| formula | space group | system | theory | remark | result |
|---|---|---|---|---|---|
| diamond:Te (Fd-3m host, 3.12% Te occupancy of the C sites, 5.5×10²¹ dopants per cm³) | - | periodic array of neutral dopants, at the undoped r2SCAN lattice, site symmetry 3m, no spin-orbit coupling | r2SCAN | not checked against measurements; another form is close in energy, and other methods may prefer it; its carriers are neither clearly free nor bound | calculated average position of the impurity-derived gap band with respect to the valence band top 3.59 eV; calculated bottom of the impurity band in the band gap, measured from the valence band maximum 2.88 eV; calculated upper edge of the dopant-induced band in the gap with respect to the valence-band maximum 3.91 eV; occupied fraction of the impurity-derived gap states 97 %; Te contribution to the impurity band in the band gap 35 %; contribution of the atoms neighboring Te to the in-gap impurity band 32 % |
| *CH3CHCH → *CH3CCH + *H over Rh(100) | - | - | RPBE//rev-vdW-DF2 | - | reaction barrier measured from the adsorbed reactant 0.10 eV |
| gas-phase dissociation SbMe2(NEt2) → SbMe(NEt2) + CH3 | - | - | PBE0-D3(BJ)//ωB97X-D3(BJ) | not checked against measurements | BDE at 0 K 2.36 eV |
| Ir hopping along the Rh/TiN coincidence interface (Rh(111) ∥ TiN(111), Ti-terminated) | - | matched at 16:13 surface cells, rotated by 13.9°, TiN strained by -0.4% and -0.4% | RPBE | the same calculation in r2SCAN missed its lab check; an idealized interface; metastable, as the host can rebuild around the defect | diffusion activation energy along [-101], including any defect formation 3.18 eV; diffusion activation energy along [1-21], including any defect formation 3.18 eV; minimum activation energy over directions, referenced to bulk diffusion -0.61 eV; activation energy in the easiest direction minus the bulk value, plus the segregation energy -0.66 eV |
| GaN(0001):Cl (3 Cl per 4 top Ga) | - | reaction GaI* + Cl* + HI(g) → GaI2* + HCl(g) at a top Ga atom (originally bonded to 3 N and 2 Cl), 1.05 nm² cell | HSE06-D3(BJ)//r²SCAN+rVV10 | not checked against measurements; a state may be metastable; the polar slab has an unscreened field | ligand-uptake reaction energy 3.22 eV |
| Pt(111) with adsorbed CHC(O)CHC(O)O | - | - | RPBE//rev-vdW-DF2 | the same calculation in rev-vdW-DF2 missed its lab check | formation energy referenced to gas-phase CH4, H2O and H2 8.61 eV |
| MgZnO2 | Pmc21 | Mo on Zn's site, an ordered alloy, with the pure elements as reservoirs | r²SCAN with HSE06 band edges | an unsure finite-size correction; not checked against measurements | defect formation enthalpy with the Fermi energy at midgap 0.12 eV; ground-state defect charge for EF − EV = Eg/2 2 e |
| gas-phase reaction Cu(acac)2 + SiCl4 → Cu(acac)Cl + SiCl3OC(CH3)(CHC(CH3)(O)) | - | acac: acetylacetonate | ωB97M-V//ωB97X-D3(BJ) | not checked against measurements | enthalpy change from reactants to products at 298 K 36.5 kJ mol⁻¹; ΔG of reaction at 100 °C and 1 bar 25.7 kJ mol⁻¹; ΔG of reaction at 200 °C and 1 bar 23.2 kJ mol⁻¹; ΔG of reaction at 300 °C and 1 bar 20.8 kJ mol⁻¹; ΔG of reaction at 400 °C and 1 bar 18.4 kJ mol⁻¹ |
| cleavage of the Si-H bond of SiH(CH3)2-H (a cluster model of hydrogen-rich SiC or SiCO) by OH⁻ in aqueous solution | - | 3 further explicit waters, etchant at 1 mol/L, associative path | r²SCAN-D4/SMD//B3LYP-D4 | this method missed its lab check | maximum Gibbs energy rise from the reactants or any minimum to a later transition state at 25 °C 72.4 kJ mol⁻¹; per-bond log10 TST rate (rate in s⁻¹) for 1 M etchant at T = 25 °C 0.1 |
| Si3N4 on polar GaN surfaces | - | Si atom (bonded to 4 N at 1.68 to 1.96 Å; 2.4 Å from the defect's centre; 4.9 Å into the amorphous Si3N4 from the interface at the Ga face (0001) of GaN) at an N vacancy (charge +3; 3.7 Å into the amorphous Si3N4 from the interface at the Ga face (0001) of GaN) in a stack | PBEsol ΔSCF on HSE06 geometries | atoms' shifts narrowly missed their lab check; one small model of the interface; includes a wider rearrangement of the stack; a bond of the stack has broken; a lower structure may be missing; the frozen core made Si's shifts 12% too large in test molecules | Si 2p chemical shift relative to the same atom in the absence of the defect 1.24 eV; initial-state Si 2p binding energy shift relative to the same atom in the defect-free structure 1.27 eV; Si 2p ΔBE, final-state part (with defect minus without, same atom) -0.03 eV |
| the reaction W((CH3)3CN)2(N(CH3)2)2(g) + 5/2 SiH3Cl(g) → WSi2(s) + 2 CH3C(CH2)CH3(g) + 2 CH3NCH2(g) + 1/2 SiCl2(g) + 2 H2(g) + 3/2 HCl(g) + 2 NH3(g) | - | - | optB88-vdW//rev-vdW-DF2 | this method missed its lab check, putting depositions too far uphill | reaction energy (electronic) 3.86 eV; free energy change of the reaction at 200 °C, 1 bar of each gas -0.84 eV; free energy change of the reaction at 300 °C, 1 bar of each gas -1.75 eV; free energy change of the reaction at 400 °C, 1 bar of each gas -2.67 eV |
| bare GaSb(110) | - | etch step *GaCl + HCl(g) → *GaCl-Cl + H (on 1 Sb) (HCl splitting its H-Cl bond; once the site has reacted with 1 HCl), 1.58 nm² cell | HSE06-D3(BJ)//r²SCAN+rVV10 | its k-points omit Γ, so the gap may be too wide; the saddle covers only a later part of the step | calculated band gap of the thin slab at the transition state, including surface states 1.66 eV |
| tetragonal strontium titanium oxide | I4/mcm | substitutional Mo impurity at the Ti site (Mo_Ti), charge -1, spin 3/2, about C4h symmetry, nucleus: Ti with 6 O at 1.88 to 1.99 Å, 3.9 Å from the atom with the most spin, mean of 6 alike | DD-PBE0 on HSE06 geometries | some of the distortion may be the host's own | ∫(ρ↑ − ρ↓) dV over the atom's Voronoi cell 0.094 electrons |
| bare Ir(111) surface | - | band of the antisymmetric deformation of CH3 bonded to N (the higher in wavenumber of 2 such; 2 modes per cell) at the reacting site after the step SiMe3* → SiMe2* + Me* (earlier: SiMe3(NMe2) dissociates at its bond to NMe2), 1.0 nm² cell | rev-vdW-DF2 | such values missed their lab check in r2SCAN+rVV10; the product may have lower forms | intensity-weighted mean harmonic frequency 1420 1/cm |
| gallium(III) arsenide | - | Mg-Li pair (Mg_Ga–Li_i), in its lowest form at each charge | HSE06 | - | lowest principal value of the force dipole tensor at defect charge q = 0 (positive when it dilates the crystal) 5.6 eV; P2 (q = 0), elastic dipole tensor eigenvalue with P1 ≤ P2 ≤ P3 (positive for expansion) 6.8 eV; largest principal value of the elastic dipole tensor in charge state 0 (positive for lattice expansion) 6.9 eV |
| amorphous InGaZnO4 generated with a cooling rate of 270 K/ps | - | In atom (bonded to 5 O; 3.80 Å from the defect) at interstitial H (charge +1; as a hydroxyl; nearest metals Zn at 2.3 Å, Zn at 2.6 Å, In at 2.7 Å, Ga at 2.7 Å and Zn at 2.7 Å) | r2SCAN | such values missed their lab check, which had only other elements; a learned potential made the glass | quadrupole coupling constant C_Q of ¹¹⁵In 170 MHz; quadrupolar asymmetry parameter ηQ 0.55 |